First-principles data

[transition-state theory on rev-vdW-DF2//r2SCAN+rVV10] amorphous SiO2 with 4.1 OH/nm², reaction O-H* + GaCl3 → O-GaCl2* + HCl, at a gas pressure of 10 Pa, in a 1.45 nm² simulation cell (remark: this method missed its lab check on sticking probabilities; one patch of a glass that a learned potential made; the adsorbed and transition states count from slightly different forms of the surface; the reference surface relaxed to a lower form; the slab has a lower form): activation energy for reaction out of the adsorbed state from the Arrhenius equation at 250 °C = 0.67 eV, common logarithm of the forward reaction rate coefficient (per second, from the adsorbed state) at 250 °C = 5.4